We ran DFT (r2SCAN) on FePt5As (P4/mmm, no. 123) and found that its plasma frequency is 2.41 eV, its rms Fermi velocity is 4.01 ×10⁵ m/s, its resistivity times mean free path is 37.8 ×10⁻¹⁶ Ω m², its lowest plasma frequency is 2.22 eV, its highest plasma frequency is 2.76 eV and its resistivity times mean free path along best axis is 32.3 ×10⁻¹⁶ Ω m². When Ra2TeSe (R-3m, no. 166) is calculated with r²SCAN+rVV10, the theoretical least direct gap with spin-orbit coupling is 2.13 eV.